crystal, space group, functional, shortest distance from Te to its first shell of neighbours [Å], longest distance from Te to its first shell of neighbours [Å]
IrSnTe, P21/c, r²SCAN, 2.614, 2.944
ordered PbSe0.8Te0.2, C2/m, HSE06, 3.198, 3.218
ordered Na0.5Li0.5AuPbTe2, P2, HSE06, 2.589, 2.591
ordered Zn0.25Cd0.75S0.25Se0.5Te0.25, Cm, HSE06, 2.666, 2.817
ordered CuGaSe0.5Te1.5, C2, HSE06, 2.584, 2.642
Ag2HgGeS2Te2, C2, r²SCAN, 2.619, 2.831
diindium pentatelluride (In2Te5), C2/m, r2SCAN+D3(BJ), 2.741, 3.043
SnPtS2Te2, P2/m, r2SCAN+D3(BJ), 2.686, 2.854
Pb6S3SeTe2, C2/m, HSE06, 3.192, 3.227
FeNi2Te4, C2/m, r²SCAN, 2.540, 2.713
ordered Ba0.25Sr0.5Ca0.25Te, P2/m, r²SCAN, 3.305, 3.425
Sr2Ca4TeSe5, C2, HSE06, 3.091, 3.217